Simulation summary

1. Y9AlGe3S21 [R3]: r2SCAN piezoelectric d coefficient for hydrostatic loading 13.4 pC/N, minimum principal piezoelectric strain coefficient for a field along the polar axis -20.9 pC/N, largest shear component of the piezoelectric tensor d$_{ij}$ 59.5 pC/N, k²_max (thickness-shear mode) 23.8 %
2. melilite-type Ca$_{2}$BeSi$_{2}$O$_{7}$: r2SCAN piezoelectric d coefficient for hydrostatic loading 0.0 pC/N, largest shear component of the piezoelectric tensor d$_{ij}$ 10.0 pC/N, k²_max (thickness-shear mode) 6.0 %
3. Li$_{2}$CdSnS$_{4}$ [Pmn2$_{1}$, no. 31]: r2SCAN piezoelectric d coefficient for hydrostatic loading 0.7 pC/N, minimum principal piezoelectric strain coefficient for a field along the polar axis -6.3 pC/N, largest shear component of the piezoelectric tensor d$_{ij}$ 13.1 pC/N, k²_max (thickness-shear mode) 4.6 %
4. ordered Mg$_{0.75}$Cd$_{0.25}$S [Pmn2$_{1}$, no. 31]: r²SCAN+rVV10 piezoelectric d coefficient for hydrostatic loading 0.4 pC/N, minimum principal piezoelectric strain coefficient for a field along the polar axis -5.7 pC/N, largest shear component of the piezoelectric tensor d$_{ij}$ 16.1 pC/N, k²_max (thickness-shear mode) 8.73 %
5. Na$_{2}$ZnSiO$_{4}$ [Pc, no. 7]: r2SCAN piezoelectric d coefficient for hydrostatic loading 2.1 pC/N, largest shear component of the piezoelectric tensor d$_{ij}$ 19.7 pC/N, k²_max (thickness-shear mode) 18.0 %
6. CuZn2GaTe4 [I-42m]: r²SCAN+rVV10 piezoelectric d coefficient for hydrostatic loading 0.0 pC/N, largest shear component of the piezoelectric tensor d$_{ij}$ 1.9 pC/N, k²_max (thickness-shear mode) 0.1 %
7. chalcopyrite ZnSiAs$_{2}$: r²SCAN+rVV10 piezoelectric d coefficient for hydrostatic loading 0.0 pC/N, largest shear component of the piezoelectric tensor d$_{ij}$ 2.1 pC/N, k²_max (thickness-shear mode) 0.1 %
8. BaZnF$_{4}$ [Cmc2$_{1}$, no. 36]: r²SCAN+rVV10 piezoelectric d coefficient for hydrostatic loading 8.3 pC/N, minimum principal piezoelectric strain coefficient for a field along the polar axis -5.6 pC/N, largest shear component of the piezoelectric tensor d$_{ij}$ 17.3 pC/N, k²_max (thickness-shear mode) 4.9 %
9. ZrTi$_{2}$O$_{6}$ [P1, no. 1]: r2SCAN piezoelectric d coefficient for hydrostatic loading 4.0 pC/N, largest shear component of the piezoelectric tensor d$_{ij}$ 6.0 pC/N, k²_max (thickness-shear mode) 0.5 %
10. CaSe [F-43m]: r²SCAN+rVV10 piezoelectric d coefficient for hydrostatic loading 0.0 pC/N, largest shear component of the piezoelectric tensor d$_{ij}$ 30.0 pC/N, k²_max (thickness-shear mode) 14.5 %
11. wurtzite MgSe [P6$_{3}$mc, no. 186]: r²SCAN+rVV10 piezoelectric d coefficient for hydrostatic loading 0.8 pC/N, minimum principal piezoelectric strain coefficient for a field along the polar axis -5.2 pC/N, largest shear component of the piezoelectric tensor d$_{ij}$ 14.8 pC/N, k²_max (thickness-shear mode) 6.8 %
12. brownmillerite Sr$_{2}$In$_{2}$O$_{5}$: r2SCAN piezoelectric d coefficient for hydrostatic loading 0.1 pC/N, minimum principal piezoelectric strain coefficient for a field along the polar axis -8.03 pC/N, largest shear component of the piezoelectric tensor d$_{ij}$ 15.1 pC/N, k²_max (thickness-shear mode) 7.6 %
13. Cu$_{3}$PS$_{4}$ [Pmn2$_{1}$, no. 31]: r2SCAN piezoelectric d coefficient for hydrostatic loading 0.1 pC/N, minimum principal piezoelectric strain coefficient for a field along the polar axis -1.06 pC/N, largest shear component of the piezoelectric tensor d$_{ij}$ 2.5 pC/N, k²_max (thickness-shear mode) 0.4 %
14. Sm3AlO6 [Cmc21]: r2SCAN piezoelectric d coefficient for hydrostatic loading 1.1 pC/N, minimum principal piezoelectric strain coefficient for a field along the polar axis -1.01 pC/N, largest shear component of the piezoelectric tensor d$_{ij}$ 6.1 pC/N, k²_max (thickness-shear mode) 1.5 %
15. stannite Cu$_{2}$ZnSiTe$_{4}$: r²SCAN+rVV10 piezoelectric d coefficient for hydrostatic loading 0.0 pC/N, largest shear component of the piezoelectric tensor d$_{ij}$ 2.5 pC/N, k²_max (thickness-shear mode) 0.1 %
16. zinc-blende CdS [F-43m]: r2SCAN piezoelectric d coefficient for hydrostatic loading 0.0 pC/N, largest shear component of the piezoelectric tensor d$_{ij}$ 11.4 pC/N, k²_max (thickness-shear mode) 4.0 %, clamped-film sensing figure of merit 4.0 GV/m
17. ordered Mg$_{0.75}$Hg$_{0.25}$Te [P$\bar{4}$3m, no. 215]: r²SCAN+rVV10 piezoelectric d coefficient for hydrostatic loading 0.0 pC/N, largest shear component of the piezoelectric tensor d$_{ij}$ 7.23 pC/N, k²_max (thickness-shear mode) 1.1 %
18. CuZn2AlTe4 [I-42m]: r2SCAN piezoelectric d coefficient for hydrostatic loading 0.0 pC/N, largest shear component of the piezoelectric tensor d$_{ij}$ 1.9 pC/N, k²_max (thickness-shear mode) 0.1 %
19. BaZn(BO$_{3}$)F [P$\bar{6}$, no. 174]: r2SCAN piezoelectric d coefficient for hydrostatic loading 0.0 pC/N, largest shear component of the piezoelectric tensor d$_{ij}$ 6.4 pC/N, k²_max (thickness-shear mode) 2.0 %
20. Cu2Al2Te3S [C2]: r2SCAN piezoelectric d coefficient for hydrostatic loading 0.9 pC/N, minimum principal piezoelectric strain coefficient for a field along the polar axis -0.9 pC/N, largest shear component of the piezoelectric tensor d$_{ij}$ 1.9 pC/N, k²_max (thickness-shear mode) 0.2 %, clamped-film sensing figure of merit 0.6 GV/m
21. MgZnS2 [Pna21]: r²SCAN+rVV10 piezoelectric d coefficient for hydrostatic loading 0.1 pC/N, minimum principal piezoelectric strain coefficient for a field along the polar axis -3.6 pC/N, largest shear component of the piezoelectric tensor d$_{ij}$ 9.4 pC/N, k²_max (thickness-shear mode) 4.14 %
22. Cu$_{2}$B$_{2}$Se$_{3}$S [C2, no. 5]: r2SCAN piezoelectric d coefficient for hydrostatic loading 0.5 pC/N, minimum principal piezoelectric strain coefficient for a field along the polar axis -0.5 pC/N, largest shear component of the piezoelectric tensor d$_{ij}$ 3.2 pC/N, k²_max (thickness-shear mode) 0.4 %, clamped-film sensing figure of merit 2.9 GV/m
23. orthorhombic κ-Ga$_{2}$O$_{3}$: r2SCAN piezoelectric d coefficient for hydrostatic loading 1.1 pC/N, minimum principal piezoelectric strain coefficient for a field along the polar axis -3.6 pC/N, largest shear component of the piezoelectric tensor d$_{ij}$ 15.3 pC/N, k²_max (thickness-shear mode) 7.23 %
24. SrCaLaBiO$_{6}$ [Pc, no. 7]: r2SCAN piezoelectric d coefficient for hydrostatic loading 1.4 pC/N, largest shear component of the piezoelectric tensor d$_{ij}$ 3.9 pC/N, k²_max (thickness-shear mode) 0.4 %
25. Cu$_{2}$SiTe$_{3}$ [Cc, no. 9]: r²SCAN+rVV10 piezoelectric d coefficient for hydrostatic loading 0.9 pC/N, largest shear component of the piezoelectric tensor d$_{ij}$ 3.9 pC/N, k²_max (thickness-shear mode) 0.4 %